- ordered Ge1.5Si1.5N4 (C2, monoclinic), neutral Si interstitial, vs. pure elements, 28 atoms/cell: optB88-vdW (remark: doubtful: it includes the strain energy of another functional's geometry) ΔEf 7.07 eV
- ordered Si1.5Ge0.5C (I-4m2, tetragonal), Ga on the Si site (next to 4 C), substitution level 1/15: PBE DOS near EF (about ±0.4 eV) 0.186 states/eV per atom
- La3PTe2 (I4/mmm, tetragonal): r²SCAN (remark: doubtful: it includes the strain energy of another functional's geometry) formation energy from the elements -1.84 eV/atom
- CaCdF4(100) surface (Pmmn, orthorhombic), 7.8 Å thin film: PBE0@PBE calculated bandgap energy 6.68 eV
- SbVO4 (I-4m2, tetragonal): PBEsol lattice parameter along the a axis 3.895 angstrom, lattice parameter c 9.854 angstrom
- CoPdSi2(010) surface (P21/m, monoclinic), 4.9 Å thin film: PBE calculated bandgap energy 0.00 eV
- Mn3Co3S2O4 (C2/m, monoclinic): PBEsol (remark: doubtful) formation energy from the elements -0.74 eV/atom
- MnNi2Ge2(001) surface (Cmcm, orthorhombic), 14.4 Å thin film: r²SCAN (remark: doubtful: it includes the strain energy of another functional's geometry) E_surf 0.69 J m-2
- K (Im-3m), (110) surface, 14.8 Å film: vdW-DF2 DOS near EF (about ±0.2 eV) 0.698 states/eV per atom
- InGaMgO4 (R3m, rhombohedral), neutral In antisite on the Ga site, vs. pure elements, 28 atoms/cell: r²SCAN ΔEf 1.36 eV
- thortveitite-type indium digermanate (C2/m, monoclinic): PBEsol calculated bandgap energy 1.70 eV; vs measured: band gap 4.43 eV
- ordered SnS1.5Se0.5 (C2/m, monoclinic): PBE+D3 calculated largest spacing between adjacent energy levels near the Fermi level 0.781 eV, calculated gap between the highest occupied and lowest unoccupied levels 0.781 eV
- In2Al2As2SbP (Pm, monoclinic): r2SCAN+D3(BJ) (remark: doubtful: it includes the strain energy of another functional's geometry) formation energy from the elements -0.39 eV/atom
- ZnTiAs2S8 (C2, monoclinic), sheet, 2 layers thick: HSE06 calculated bandgap energy 1.28 eV
- SnGe (R-3m), (11-20) surface, 6.6 Å film, hydrogen-capped: PBE centre-to-centre vertical distance between the film's highest and lowest atoms other than hydrogen 4.598 angstrom, minimum interatomic distance excluding H atoms 2.504 angstrom
- Ge2BiSbTe5(010) surface (Cm, monoclinic), 12.1 Å thin film: LDA (remark: doubtful: it includes the strain energy of another functional's geometry) E_surf 0.25 J m-2